Simulation summary

formula & symmetry & case & functional & result \\
\hline
Ti3Co7 & C2/m, No. 12 & - & MEAM (force field) & volume 11.9 Å³/atom \\
SnSc2Te4 & R3m, No. 160 & - & vdW-DF-cx & calculated band gap 0.00 eV \\
Mg6GeO8 & Fm-3m & +1.6% biaxial strain in the (001) plane & HSE06 & mean electron effective mass 0.36 m_e \\
YCuZnIn2 & I4mm, No. 107 & - & r2SCAN & density of states within about 0.2 eV of the Fermi level 0.385 states/eV per atom \\
Ge3Sb2Se2Te4 & R3m & - & r²SCAN+rVV10 & volume 27.9 Å³/atom \\
Ba5Ga5Al & P-6m2 & - & r2SCAN & density 5.066 g/cm³; mean distance to the nearest neighbour 3.123 Å; lattice constant a 6.115 Å; lattice constant c 10.75 Å; mean distance from the Al site to its 5 nearest neighbours 3.549 Å \\
Sr4Ca2SnGeSe8 & C2/m, No. 12 & - & PET-OMat-S (machine-learned potential) & bulk modulus 45 GPa \\
Ba6SnO8 & Fm-3m & - & PBEsol & bulk modulus 79 GPa \\